{"formula": "BaCaMg2Zn2", "sg": "Amm2", "case": "-1% biaxial strain in the (100) plane", "xc": "DFT (PBE)", "lattice constant a [Å]": 9.765, "lattice constant b [Å]": 6.174, "lattice constant c [Å]": 10.43, "density [g/cm³]": 3.768, "mean distance to the nearest neighbour [Å]": 3.081, "shortest distance from Mg to its first shell of neighbours [Å]": 2.878}
{"formula": "InB2P3", "sg": "R3", "xc": "DFT (PBE)", "lattice constant a [Å]": 6.108, "lattice constant c [Å]": 18.04, "density [g/cm³]": 3.921, "mean distance to the nearest neighbour [Å]": 2.080, "shortest distance from P to its first shell of neighbours [Å]": 1.924, "longest distance from P to its first shell of neighbours [Å]": 2.441}
{"formula": "KO3Cl phase II", "sg": "R3m", "xc": "DFT (PBEsol)", "lattice constant a [Å]": 5.714, "lattice constant c [Å]": 8.605, "density [g/cm³]": 2.509, "mean distance to the nearest neighbour [Å]": 1.770, "experiment": "KO3Cl (P21/m): density = 2.3467 g/cm³ (273 K)"}
{"formula": "MgZnAl4O8", "sg": "Cm", "case": "-0.75% (001) biaxial strain", "xc": "r2SCAN meta-GGA", "lattice constant a [Å]": 16.80, "lattice constant b [Å]": 3.036, "lattice constant c [Å]": 5.323, "density [g/cm³]": 4.003, "mean distance to the nearest neighbour [Å]": 1.883, "shortest distance from Al to its first shell of neighbours [Å]": 1.762}